Calculated properties

Compound  Case  Theory  Remark  Result
the gas-phase dissociative electron attachment e⁻ + Me-amd → CH3NC(CH3)N + CH3⁻  parent molecule: the neutral radical of the N,N'-dimethylacetamidinato ligand  B2GP-PLYP-D3(BJ)//ωB97X-D3(BJ)  not checked against measurements  0 K thermochemical threshold energy 3.12 eV
amorphous multicomponent oxide with In, Ga and Zn cations in a mole ratio of 5:1:6  O atom (bonded to 1 In, 1 Ga and 1 Zn; 3.28 Å from the defect) at an O vacancy (charge 0; the missing O was bonded to 2 In and 2 Zn; nearest metals In at 1.6 Å, Zn at 1.8 Å, Zn at 2.1 Å, In at 2.3 Å and Ga at 3.7 Å)  DFT (r2SCAN)  such values missed their lab check; a learned potential made the glass  ¹⁷O quadrupolar coupling constant C_Q 6.20 MHz; η (EFG) 0.45